Simulation summary

RPBE predicts that molybdenum [Im3̄m] (under a constant hydrostatic pressure of 8 GPa, in tension along [100], other stresses relaxed, stress and strain counted from the hydrostatic state) has a σ_true at 12.5% tensile strain of 29.5 GPa, a σ_true at 13.8% tensile strain of 29.0 GPa and a σ_true at 15% tensile strain of 27.6 GPa. DFT (PBEsol) gives LiNbO3 [R3c] (LiNbO3-type structure, in tension along [10-11], other stresses relaxed) (remark: the structure may change to another form before the highest stress; past the first instability in r2SCAN) a σ_true at 10% tensile strain of 9.76 GPa, a σ_true at 12.5% tensile strain of 9.81 GPa, a σ_true at 15% tensile strain of 10.6 GPa, a σ_true at 17.5% tensile strain of 11.4 GPa, a σ_true at 17.8% tensile strain of 11.5 GPa and a σ_true at 18.1% tensile strain of 11.6 GPa. RPBE gives tungsten carbide [P6̄m2] (WC-type structure, in tension along [10-10], other stresses relaxed) a σ_true at 1% tensile strain of 5.83 GPa, a σ_true at 2.5% tensile strain of 14.3 GPa, a σ_true at 5% tensile strain of 27.0 GPa, a σ_true at 7.5% tensile strain of 38.3 GPa, a σ_true at 10% tensile strain of 48.1 GPa and a σ_true at 12.5% tensile strain of 56.1 GPa. RPBE predicts that an ordered alloy with titanium at a site fraction x = 1/16 on the silicon sublattice of silicon [Fd3̄m] (neutral Si15Ti cell of symmetry F-43m, in tension along [111], other stresses relaxed) has a σ_true at 15% tensile strain of 14.8 GPa, a σ_true at 17.5% tensile strain of 15.5 GPa, a σ_true at 20% tensile strain of 15.3 GPa and a σ_true at 22.5% tensile strain of 12.9 GPa. DFT (PBEsol) predicts that tungsten disilicide [I4/mmm] (C11b structure, in tension along [001], other stresses relaxed) (remark: past the first instability in r2SCAN) has a σ_true at 10% tensile strain of 32.2 GPa, a σ_true at 12.5% tensile strain of 34.9 GPa, a σ_true at 15% tensile strain of 36.3 GPa, a σ_true at 17.5% tensile strain of 37.0 GPa, a σ_true at 20% tensile strain of 36.4 GPa and a σ_true at 22.5% tensile strain of 35.4 GPa. RPBE gives indium arsenide [F4̄3m] (in tension along [111], other stresses relaxed) a σ_true at 1% tensile strain of 0.76 GPa, a σ_true at 2.5% tensile strain of 1.88 GPa, a σ_true at 5% tensile strain of 3.63 GPa, a σ_true at 7.5% tensile strain of 5.14 GPa, a σ_true at 10% tensile strain of 6.35 GPa and a σ_true at 12.5% tensile strain of 7.14 GPa. DFT (r2SCAN) gives an ordered alloy with silicon at a site fraction x = 1/8 on the nitrogen sublattice of aluminum nitride [P6₃mc] (wurtzite structure, neutral Al8N7Si cell of symmetry P3m1, in tension along [0001], other stresses relaxed) (remark: run without spin, though a magnetic state lies lower at the highest stress) a σ_true at 10.4% tensile strain of 25.5 GPa, a σ_true at 10.7% tensile strain of 25.4 GPa and a σ_true at 11% tensile strain of 25.0 GPa. DFT (PBEsol) predicts that lanthana [P3̄m1] (A-type structure, in tension along [10-10], other stresses relaxed) has a σ_true at 15% tensile strain of 9.14 GPa, a σ_true at 17.5% tensile strain of 10.2 GPa, a σ_true at 20% tensile strain of 11.3 GPa, a σ_true at 22.5% tensile strain of 12.0 GPa, a σ_true at 23.8% tensile strain of 12.1 GPa and a σ_true at 25% tensile strain of 12.1 GPa. RPBE predicts that GaAs [F-43m] (under a constant hydrostatic pressure of 8 GPa, in tension along [100], other stresses relaxed, stress and strain counted from the hydrostatic state) has a σ_true at 15% tensile strain of 13.8 GPa, a σ_true at 17.5% tensile strain of 15.9 GPa, a σ_true at 20% tensile strain of 17.7 GPa, a σ_true at 22.5% tensile strain of 18.9 GPa and a σ_true at 25% tensile strain of 19.8 GPa. DFT (PBEsol) gives aluminum oxide [R3̄c] (corundum-type structure, in uniaxial strain normal to (11-20), lateral lattice held) (remark: past the first instability in r2SCAN) a σ_true at 15% tensile strain of 40.1 GPa, a σ_true at 15.8% tensile strain of 39.8 GPa, a σ_true at 16.5% tensile strain of 39.4 GPa, a σ_true at 16.9% tensile strain of 39.0 GPa, a σ_true at 17.2% tensile strain of 38.0 GPa and a σ_true at 18% tensile strain of 36.0 GPa. DFT (PBEsol) predicts that tantalum [Im3̄m] (in uniaxial strain normal to (100), lateral lattice held) (remark: past the first instability in r2SCAN) has a σ_true at 57% tensile strain of 35.6 GPa, a σ_true at 60% tensile strain of 35.6 GPa, a σ_true at 63% tensile strain of 35.6 GPa, a σ_true at 66% tensile strain of 35.6 GPa, a σ_true at 69% tensile strain of 35.4 GPa and a σ_true at 72% tensile strain of 35.2 GPa. RPBE predicts that nickel monoaluminide [Pm3̄m] (in tension along [211], other stresses relaxed) has a σ_true at 15% tensile strain of 12.8 GPa, a σ_true at 17.5% tensile strain of 13.6 GPa, a σ_true at 20% tensile strain of 14.1 GPa and a σ_true at 22.5% tensile strain of 13.8 GPa. DFT (PBEsol) predicts that cobalt [P6₃/mmc] (under a constant hydrostatic tension of 2 GPa, in tension along [2-1-10], other stresses relaxed, stress and strain counted from the hydrostatic state) has a σ_true at 1% tensile strain of 2.87 GPa, a σ_true at 2.5% tensile strain of 6.56 GPa, a σ_true at 5% tensile strain of 10.8 GPa, a σ_true at 6.2% tensile strain of 12.1 GPa, a σ_true at 7.5% tensile strain of 12.8 GPa and a σ_true at 8.4% tensile strain of 12.8 GPa. DFT (r2SCAN) predicts that aluminum [Fm3̄m] (under a constant hydrostatic pressure of 4 GPa, in tension along [100], other stresses relaxed, stress and strain counted from the hydrostatic state) has a σ_true at 15% tensile strain of 13.6 GPa and a σ_true at 17.5% tensile strain of 14.9 GPa. RPBE gives SrTiO3 [Pm-3m] (cubic perovskite structure, in tension along [110], other stresses relaxed) (remark: in r2SCAN the structure is unstable, or nearly so, even before it's strained) a σ_true at 1% tensile strain of 2.48 GPa, a σ_true at 2.5% tensile strain of 6.05 GPa, a σ_true at 5% tensile strain of 11.6 GPa, a σ_true at 7.5% tensile strain of 16.6 GPa, a σ_true at 10% tensile strain of 21.2 GPa and a σ_true at 12.5% tensile strain of 25.3 GPa. DFT (PBEsol) predicts that SiC [F-43m] (in tension along [100], other stresses relaxed) has a σ_true at 30% tensile strain of 90.7 GPa, a σ_true at 32.5% tensile strain of 92.2 GPa, a σ_true at 35% tensile strain of 91.7 GPa and a σ_true at 37.5% tensile strain of 89.7 GPa.